{"formula": "germanium (100)-(2×1) with a single hydrogen on each dimer atom, after adsorbing 2.3 HF per square nanometre", "case": "1.28 nm² cell", "xc": "r²SCAN+rVV10", "remark": "a rebuilt layer, which a real surface needn't reach", "avg. Bader partial charge prior to modification, surface Ge binding 1 added H [e]": 0.31, "mean atoms-in-molecules (AIM) Bader charge after the modification for surface Ge having 1 added H in its coordination shell [e]": 0.64, "mean d(Ge–Ge) of intact back bonds, pre-modification, surface Ge receiving 1 added H [Å]": 2.447, "avg. Ge-Ge back bond length, modified surface, intact bonds, surface Ge with 1 added H [Å]": 2.431}
{"formula": "HBr/SnO2(110) (rutile, 4.7 molecules nm⁻² adsorbed on the clean surface)", "case": "1.29 nm² cell", "xc": "r²SCAN+rVV10", "remark": "sensitive to the slab's thickness", "avg. Bader partial charge prior to modification, surface O binding 1 added H [e]": -1.22, "mean atoms-in-molecules (AIM) Bader charge after the modification for surface O having 1 added H in its coordination shell [e]": -1.26, "starting mean length of the surviving O–Sn back bonds at surface O to which 1 added H will be bonded [Å]": 1.978, "average length of the unbroken O–Sn back bonds after surface modification, for surface O atoms with 1 added H attached [Å]": 2.102}
{"formula": "initially bare 4H-SiC(11-20), after adsorbing 0.9 HCl per nm²", "case": "1.07 nm² cell", "xc": "r²SCAN+rVV10", "avg. Bader partial charge prior to modification, surface Si binding 1 added Cl [e]": 2.76, "mean atoms-in-molecules (AIM) Bader charge after the modification for surface Si having 1 added Cl in its coordination shell [e]": 2.95, "starting mean length of the surviving Si–C back bonds at surface Si to which 1 added Cl will be bonded [Å]": 1.796, "average length of the unbroken Si–C back bonds after surface modification, for surface Si atoms with 1 added Cl attached [Å]": 1.864}
{"formula": "initially clean amorphous HfO2 after adsorption of 15.1 HF/nm²", "case": "1.20 nm² cell", "xc": "r²SCAN+rVV10", "remark": "a rebuilt layer, which a real surface needn't reach; one patch of a glass that a learned potential made", "⟨q_Bader⟩ before modification, lifted surface O bonded to 3 added H [e]": -1.32, "mean Bader charge after the modification, lifted surface O bonded to 3 H of the added atoms [e]": -1.24}
{"formula": "Al2O3 (amorphous, initially bare) after 2-for-1 substitution of Br for O at 5.4 O sites per square nanometer", "case": "1.11 nm² cell", "xc": "r²SCAN+rVV10", "remark": "a rebuilt layer, which a real surface needn't reach; one patch of a glass that a learned potential made; the slab may be too thin", "⟨q_Bader⟩ before modification, lifted surface Al bonded to 1 added Br [e]": 2.57, "mean Bader charge after the modification, lifted surface Al bonded to 1 Br of the added atoms [e]": 2.54, "mean bond length before surface treatment for the retained back bonds to oxygen of a lifted surface aluminum atom binding 1 added Br [Å]": 1.767, "mean intact Al–O back-bond length after modification for a raised surface Al atom bound to 1 added Br [Å]": 1.805}
{"formula": "GaN(10-10) with one F on each top Ga and one H on each top N, after 1.0 N per nm² are each replaced by 3 F", "case": "0.99 nm² cell", "xc": "r²SCAN+rVV10", "remark": "a rebuilt layer, which a real surface needn't reach", "⟨q_Bader⟩ before modification, lifted surface Ga bonded to 2 added F [e]": 1.80, "mean Bader charge after the modification, lifted surface Ga bonded to 2 F of the added atoms [e]": 2.14}
{"formula": "O adsorbed on clean InP(110), coverage 16.3 nm⁻²", "case": "1.47 nm² cell", "xc": "r²SCAN+rVV10", "remark": "a rebuilt layer, which a real surface needn't reach", "⟨q_Bader⟩ before modification, lifted surface P bonded to 4 added O [e]": -0.82, "mean Bader charge after the modification, lifted surface P bonded to 4 O of the added atoms [e]": 3.88}
{"formula": "initially bare CoSi2(111), ending in a Si-Co-Si trilayer, after adsorbing 0.9 Cl per nm²", "case": "1.10 nm² cell", "xc": "r²SCAN+rVV10", "avg. Bader partial charge prior to modification, surface Si binding 1 added Cl [e]": 0.41, "mean atoms-in-molecules (AIM) Bader charge after the modification for surface Si having 1 added Cl in its coordination shell [e]": 0.90, "starting mean length of the surviving Si–Co back bonds at surface Si to which 1 added Cl will be bonded [Å]": 2.264, "average length of the unbroken Si–Co back bonds after surface modification, for surface Si atoms with 1 added Cl attached [Å]": 2.259}
{"formula": "O-precovered W(110) (θ_O = 0.5 ML, 2×1, threefold hollows) after F adsorption to a coverage of 14.2 nm⁻²", "case": "1.13 nm² cell", "xc": "r²SCAN+rVV10", "remark": "a rebuilt layer, which a real surface needn't reach", "⟨q_Bader⟩ before modification, lifted surface W bonded to 5 added F [e]": 0.38, "mean Bader charge after the modification, lifted surface W bonded to 5 F of the added atoms [e]": 3.42, "mean bond length before surface treatment for the retained back bonds to oxygen of a lifted surface tungsten atom binding 5 added F [Å]": 2.038, "mean intact W–O back-bond length after modification for a raised surface W atom bound to 5 added F [Å]": 1.904}
{"formula": "initially bare Ir(100), after adsorbing 6.8 F per nm²", "case": "1.18 nm² cell", "xc": "r²SCAN+rVV10", "avg. Bader partial charge prior to modification, surface Ir binding 1 added F [e]": -0.06, "mean atoms-in-molecules (AIM) Bader charge after the modification for surface Ir having 1 added F in its coordination shell [e]": 0.24, "mean d(Ir–Ir) of intact back bonds, pre-modification, surface Ir receiving 1 added F [Å]": 2.673, "avg. Ir-Ir back bond length, modified surface, intact bonds, surface Ir with 1 added F [Å]": 2.686}
{"formula": "O adsorbed on clean ZrN(100), coverage 28.6 nm⁻²", "case": "0.84 nm² cell", "xc": "r²SCAN+rVV10", "remark": "a rebuilt layer, which a real surface needn't reach; its electronic state is in doubt; the slab may be too thin", "avg. Bader partial charge prior to modification, surface Zr binding 5 added O [e]": 1.99, "mean atoms-in-molecules (AIM) Bader charge after the modification for surface Zr having 5 added O in its coordination shell [e]": 2.60, "starting mean length of the surviving Zr–N back bonds at surface Zr to which 5 added O will be bonded [Å]": 2.251, "average length of the unbroken Zr–N back bonds after surface modification, for surface Zr atoms with 5 added O attached [Å]": 2.300}
{"formula": "initially unpassivated ruthenium (10-10) surface with sulfur adsorbed to an areal density of 17.4 atoms/nm²", "case": "0.92 nm² cell", "xc": "r²SCAN+rVV10", "remark": "a rebuilt layer, which a real surface needn't reach; r2SCAN+rVV10's magnetism here may be an artefact", "⟨q_Bader⟩ before modification, lifted surface Ru bonded to 4 added S [e]": -0.04, "mean Bader charge after the modification, lifted surface Ru bonded to 4 S of the added atoms [e]": 0.60, "mean Ru–Ru back-bond length before modification (intact bonds, lifted surface Ru bonded to 4 added S) [Å]": 2.675, "post-modification mean bond distance of intact back bonds to Ru for lifted surface Ru coordinated by 4 added S [Å]": 3.009}